DFT results

| compound | symmetry | case | functional | result | experimental value |
|---|---|---|---|---|---|
| ThCl₂ (thorium chloride) | No. 166 | - | rev-vdW-DF2 | density 6.48 g/cm^3; energy relative to competing phases 19 meV atom⁻¹; electronic density of states at the Fermi level N(EF) 0.46 per eV per atom | - |
| TiS₂ (titanium sulfide) | No. 160 | ISPIN = 1 | DFT (r2SCAN) | formation energy per atom -1.34 eV/atom | TiS2 (P-3m1): formation enthalpy = -400.8 kJ/mol (298.15 K) |